Computed values

Ag2InGaS4 [I-4] was studied in DD-r2SCANH with spin-orbit coupling, where its DD-r2SCANH minimum direct gap minus fundamental gap equals 0.00 eV.

Within DD-r2SCANH with spin-orbit coupling, AgGa5S8 [F-43m, No. 216] is found to have a DD-r2SCANH minimum direct gap minus fundamental gap of 0.13 eV.

In2TeS4 [I4/m] was studied in DD-r2SCANH with spin-orbit coupling, where its DD-r2SCANH minimum direct gap minus fundamental gap equals 0.32 eV.

Within DD-r2SCANH with spin-orbit coupling, Ba2BiInS5 [Cmc21] is found to have a DD-r2SCANH minimum direct gap minus fundamental gap of 0.41 eV.

2H-MoS2 [P63/mmc] was studied in DD-r2SCANH with spin-orbit coupling, where its DD-r2SCANH minimum direct gap minus fundamental gap equals 0.63 eV.

Within DD-r2SCANH with spin-orbit coupling, Cd2ZnSe3 [Cc, No. 9] is found to have a DD-r2SCANH minimum direct gap minus fundamental gap of 0.00 eV.

Within DD-r2SCANH with spin-orbit coupling, chalcopyrite BeSiAs2 is found to have a DD-r2SCANH minimum direct gap minus fundamental gap of 0.02 eV.

Within DD-r2SCANH with spin-orbit coupling, HgZn4S5 [R3m, No. 160] is found to have a DD-r2SCANH minimum direct gap minus fundamental gap of 0.00 eV.

Ba2HfO4 [I4/mmm] was studied in DD-r2SCANH with spin-orbit coupling, where its DD-r2SCANH minimum direct gap minus fundamental gap equals 0.14 eV.

Within DD-r2SCANH with spin-orbit coupling, Sr2TaN3 [C2/c, No. 15] is found to have a DD-r2SCANH minimum direct gap minus fundamental gap of 0.04 eV.

Zn2TeS [Cm, No. 8] was studied in DD-r2SCANH with spin-orbit coupling, where its DD-r2SCANH minimum direct gap minus fundamental gap equals 0.00 eV.

Ca2MoO5 [C2] was studied in DD-r2SCANH with spin-orbit coupling, where its DD-r2SCANH minimum direct gap minus fundamental gap equals 0.11 eV.

AgCu2AsS4 [I-42m] was studied in DD-r2SCANH with spin-orbit coupling, where its DD-r2SCANH minimum direct gap minus fundamental gap equals 0.00 eV.

CsScO2 [Fd-3m, No. 227] was studied in DD-r2SCANH with spin-orbit coupling, where its DD-r2SCANH minimum direct gap minus fundamental gap equals 0.00 eV.

Ba2Ge5Si3O18 [P-6, No. 174] was studied in DD-r2SCANH with spin-orbit coupling, where its DD-r2SCANH minimum direct gap minus fundamental gap equals 0.20 eV.

Within DD-r2SCANH with spin-orbit coupling, Zn2SnS4 [I-4, No. 82] is found to have a DD-r2SCANH minimum direct gap minus fundamental gap of 0.00 eV.

Within DD-r2SCANH with spin-orbit coupling, AgCuCdSiS4 [Pc, No. 7] is found to have a DD-r2SCANH minimum direct gap minus fundamental gap of 0.00 eV.

Within DD-r2SCANH with spin-orbit coupling, Rb3TaSe4 [Pnma, No. 62] is found to have a DD-r2SCANH minimum direct gap minus fundamental gap of 0.00 eV.

baddeleyite-type NbON [P21/c] was studied in DD-r2SCANH with spin-orbit coupling, where its DD-r2SCANH minimum direct gap minus fundamental gap equals 0.13 eV.

Within DD-r2SCANH with spin-orbit coupling, Li2Mo3S4 [P1, No. 1] is found to have a DD-r2SCANH minimum direct gap minus fundamental gap of 0.15 eV.

ZrTiO4 [P21212] was studied in DD-r2SCANH with spin-orbit coupling, where its DD-r2SCANH minimum direct gap minus fundamental gap equals 0.00 eV.

Ag2CuTaTe4 [P-42m, No. 111] was studied in DD-r2SCANH with spin-orbit coupling, where its DD-r2SCANH minimum direct gap minus fundamental gap equals 0.51 eV.

Within DD-r2SCANH, double perovskite Ba2DySbO6 (remark: 4f levels left out) is found to have a DD-r2SCANH minimum direct gap minus fundamental gap of 0.00 eV.

Within DD-r2SCANH with spin-orbit coupling, perovskite BiInO3 [Pna2_1, No. 33] is found to have a DD-r2SCANH minimum direct gap minus fundamental gap of 0.10 eV.